{"formula": "LaPtSb", "sg": "Cmcm", "xc": "optB86b-vdW", "density of states within about 0.4 eV of the Fermi level [states/eV per atom]": 0.449}